- YGa3N4 (Cm, No. 8): r²SCAN bulk modulus 158 GPa